## Fe₂Co₇Al₂B₈ (space group Imm2)
r2SCAN results
remark: the magnetic order is undecided
magnetic moment: 0.00 μB/atom